Simulation summary

compound & case & functional & remark & result \\
\hline
amorphous Al2O3 film on a β-Ga2O3(-201) substrate & Ga atom (bonded to 5 O at 1.88 to 2.08 Å; 0.4 Å into the β-Ga2O3 from the interface) in a stack & HSE06 hybrid DFT & one small model of the interface; the glass has partly ordered & ground-state intrinsic atomic orbital charge q_IAO of Ga 1.13 e \\
the reaction SiH2Cl* → SiHCl* + H* on Ni-terminated δ-Ni2Si(100) (axes b < a < c) & - & RPBE//rev-vdW-DF2 & not checked against measurements & ΔE_rxn (species adsorbed separately) 0.25 eV \\